Calculated properties

cubic CsMoO₃ in Pm3̄m, cell parameters taken from CsMoF₃ by LAK -> electronic density of states near the Fermi level (within about 0.2 eV) 0.326 states/eV per atom, spin polarization near E_F 21.01 %, maximum local spin moment 0.409 μ_B
monoclinic Mg₃CuO₄ in Cm by r2SCAN meta-GGA -> electronic density of states near the Fermi level (within about 0.4 eV) 0.220 states/eV per atom
rhombohedral PbSiS₃ in R3c, +2% axial strain in the [0001] direction by GGA-PBEsol -> mean ε_trans -0.455 %
monoclinic TiMo₂SnSe₈ in C2/m by SevenNet-0 (machine-learned potential) (remark: without LO-TO splitting) -> highest optical phonon frequency at Γ 236 cm-1